First-principles data

Formula; System; Method; Remark; ¹⁷O C_Q [MHz]
low-density non-crystalline InGaZnO4 (mass density 5.53 g/cm³); O atom (bonded to 4 In at 2.16 to 2.21 Å), non-defective cell, melt-quench realization 4; r2SCAN with semicore states; "such values missed their lab check; a learned potential made the glass"; 2.47